First-principles data

| Crystal | Space group | System | Method | Remark | Formation energy [eV] |
|---|---|---|---|---|---|
| CaHfO₂F₂ | R3m | neutral Hf interstitial, 24-atom cell, from the pure elements | DFT-PBE | doubtful: it includes the strain energy of another functional's geometry | 6.52 |
| ordered HgS₀.₅Se₀.₅ | P3m1 | neutral Se-site vacancy, under -0.75% of biaxial strain in the (0001) plane, 36-atom cell, from the pure elements | MACE-MPA-0 (machine-learned potential) | - | 1.63 |